Calculated properties

Q: What does MVS give for rhombohedral ordered Sr₀.₅Ca₀.₅SO₄ (space group R3̄, No. 148) (+1.6% uniaxial strain along [0001])?
A: The hole conductivity effective mass (directional harmonic mean) is 2.768 m₀.

Q: What does N12 give for orthorhombic Ag₁₂AuSb₃ (space group Fmm2, No. 42) (remark: doubtful: the average over energy may be far from the value at the Fermi level itself, and can even change the other way)?
A: The DOS within ~0.4 eV of EF is 0.254 states/eV per atom.

Q: What does DFT (PBEsol) give for hexagonal VAlO₃ (space group P6₃/mmc, No. 194) (spins parallel)?
A: The average volume per atom is 9.6 A^3/atom.

Task: estimate the BEEF-vdW result for orthorhombic Mg₂GaSbN₄ (space group Pmc2₁, No. 26).
Answer: average volume per atom 13.4 A^3/atom

Q: What does vdW-DF3-opt2 give for tetragonal ZnSeO₄ (zinc selenate) (space group I4₁/a, No. 88) (remark: doubtful)?
A: The hole conductivity effective mass (directional harmonic mean) is 2.458 m₀.

Q: What does DFT (PBEsol) give for B19 TiAu (space group Pmma) (at 7.5 GPa) (remark: doubtful)?
A: The net magnetic moment μ is 0.24 μB/atom.

Task: estimate the DFT (r2SCAN) result for trigonal Ac₂S₂Te (space group P3̄m1, No. 164) (remark: without LO-TO splitting).
Answer: ω_max(Γ) 241 cm^-1

Q: What does hybrid DFT (HSE06) give for monoclinic ordered Mg₀.₂₅Hg₀.₇₅Se (space group C2/m, No. 12)?
A: The ΔEf is -0.43 eV atom⁻¹.

Task: estimate the PET-MAD-S 1.6 (machine-learned potential) result for tetragonal Ba₄BiTe₂I (space group I4/mmm, No. 139).
Answer: VRH shear modulus G 16.04 GPa, Young's modulus E in the Hill approximation 39.82 GPa, single-crystal elastic constant C11 67.56 GPa, single-crystal elastic constant C12 7.20 GPa, single-crystal elastic constant C13 6.98 GPa and single-crystal elastic constant C33 54.26 GPa

Q: What does DFT (PBEsol) give for cubic Ca₃GeO₅ (space group P4̄3m, No. 215) (-0.5% biaxial strain in the (001) plane) (remark: doubtful)?
A: The hole conductivity effective mass (directional harmonic mean) is 1.970 m₀.

Task: estimate the rev-vdW-DF2 result for montroydite (HgO) (space group Pnma) (+1.5% uniaxial strain along [100]).
Answer: theoretical lowest direct band-gap energy E_dir 1.350 eV

Task: estimate the rMS-RPBEl result for tetragonal NdCuSn₃ (space group I4mm, No. 107) (remark: not the ground state).
Answer: ΔEf -0.32 eV atom⁻¹